First-principles data

According to GW (G0W0@PBE), trigonal Ga6P5As in P3m1 has a calculated energy gap of 1.95 eV.

At the SevenNet-0 (machine-learned potential) level, tetragonal K4HBr3 in P4/mmm shows a Voigt–Reuss–Hill shear modulus of 8.69 GPa, a Young's modulus (Voigt–Reuss–Hill average) of 21.37 GPa, an elastic stiffness c11 of 24.72 GPa, an elastic stiffness c12 of 12.14 GPa, an elastic stiffness c13 of 4.02 GPa and an elastic stiffness c33 of 28.56 GPa.

According to PBE+D3(BJ), monoclinic ordered SnS0.75Se1.25 in Cm has a ρ of 5.422 g/cc, a mean distance to the closest neighbouring atom of 2.650 Å, a unit-cell edge length a of 24.11 Å, a lattice parameter b of 3.778 Å, a c of 6.527 Å and an angle β between the conventional lattice vectors a and c of 95.77 degrees.

According to PBEsol, monoclinic TiTaAl2 intermetallic in P2/m has a D(E) averaged from about 0.2 eV below to about 0.2 eV above EF of 0.900 states/eV per atom and a Fermi velocity averaged over the Fermi surface of 2.847 10⁵ m/s.